Simulation summary

HSE06 gives LaBiO<sub>4</sub> [Cmc2<sub>1</sub>] a formation energy of -1.9 eV per atom.

r2SCAN predicts that a Sb<sub>12</sub>SiO<sub>20</sub>(100) slab [I23] (remark: perhaps lowered by a distortion) has a surface energy of 0.4 J/m².

rev-vdW-DF2 gives GeN<sub>2</sub>S<sub>2</sub>O<sub>8</sub>F<sub>6</sub> [P2<sub>1</sub>/c] a formation energy of -1.4 eV per atom.

r2SCAN predicts that RbSb<sub>2</sub>O<sub>4</sub>(PO<sub>4</sub>) [C2/c] has a volume of 14 Å³ per atom.

r2SCAN gives ThSn<sub>4</sub> [P4/mmm] a bulk modulus of 67 GPa.

r²SCAN+rVV10 gives a LiAgTe(110) slab [F-43m] a surface energy of 0.4 J/m².

the Bethe-Salpeter equation (on r²SCAN's bands) gives C<sub>14</sub>H<sub>24</sub> [C2/m] a binding energy of the lowest singlet exciton by the Bethe-Salpeter equation of 0.996 eV, a separation of the lowest singlet from the first that isn't dark of 68 meV and a height of the lowest singlet exciton above the lowest triplet of 2351.9 meV.

PBEsol gives Sc<sub>5</sub>MgOs<sub>4</sub> [P4/m] a bulk modulus of 139 GPa.

HSE06 gives InPaO<sub>3</sub> [Pm-3m] a calculated band gap of 3.2 eV.

r2SCAN gives Pd<sub>2</sub>Ag<sub>2</sub>Zn [I4/mmm] a net magnetic moment of 0.0 μB per atom.

r2SCAN gives a V<sub>4</sub>N<sub>3</sub>(001) slab [I4/mmm] a surface energy of 1.7 J/m².

r²SCAN+U predicts that VSi(PO<sub>4</sub>)<sub>2</sub> [Pccn] has a formation energy of -2.5 eV per atom.

r2SCAN predicts that the (01-12) surface plane of magnesium phosphide (Mg<sub>3</sub>P<sub>2</sub>) [P-3m1] has a surface energy of 0.7 J/m².

r²SCAN's bands fitted to HSE06's (with spin-orbit coupling) predicts that CuGaGeTe4 [I-4] (temperature: 600, bands: hse06, carriers: electrons, doping: 19) has a band gap of the bands used, in HSE06 with spin-orbit coupling of 0.82 eV.

r²SCAN+U predicts that MnV5O12 [C2/m] has a density of 3.98 g/cm³ and an energy above competing phases of 35 meV/atom.

r2SCAN gives a WBe<sub>2</sub>(001) slab [I4/mmm] a work function of 3.5 eV.

r²SCAN+U gives Ca<sub>2</sub>VO<sub>3</sub> [P-3m1] a shear modulus of 93 GPa and a Young's modulus of 227 GPa.

r2SCAN predicts that Ag<sub>3</sub>Au<sub>3</sub>Ge<sub>4</sub>Si<sub>6</sub>P<sub>12</sub> [R3m] has a bulk modulus of 86 GPa.

r2SCAN predicts that LaTcO5 [P4/nmm] has a formation energy of -2.3 eV per atom.

r²SCAN+U predicts that vanadium monoxide (VO) [Cmcm] has a formation energy of -2.1 eV per atom. Experimentally, VO (Fm-3m) has a formation enthalpy of -2.3 eV/atom (298 K).

r2SCAN gives LiBa<sub>3</sub>CeMgCd<sub>4</sub>As<sub>7</sub> [Pm] a formation energy of -1.0 eV per atom.

the Bethe-Salpeter equation (on r²SCAN's bands) predicts that (Se2S2)(SO3F)2 [P-1] has a binding energy of the lowest singlet exciton by the Bethe-Salpeter equation of 0.923 eV, a height of the first bright exciton above the lowest singlet of 394 meV, a separation of the lowest singlet from the first that isn't dark of 123 meV, a total oscillator strength of the first bright exciton of 0.48 per nm³, a best-polarised oscillator strength of the first bright exciton of 1.4 per nm³ and a height of the lowest singlet exciton above the lowest triplet of 1080.9 meV.

r2SCAN gives FeCoB<sub>2</sub> [Pmmn] a volume of 8 Å³ per atom.

r²SCAN+rVV10 gives Cu<sub>2</sub>ZnBr<sub>4</sub> [I-42m] a volume of 24 Å³ per atom.